crystal; case; theory; remark; quadrupole coupling C_Q of ⁶⁷Zn [MHz]; field-gradient asymmetry η
amorphous InGaZnO4 with a low mass density of 5.53 g cm⁻³; Zn atom (bonded to 5 O at 1.93 to 2.26 Å), defect-free, quenched sample 5; r²SCAN; "such values missed their lab check; a learned potential made the glass"; 24.9; 0.68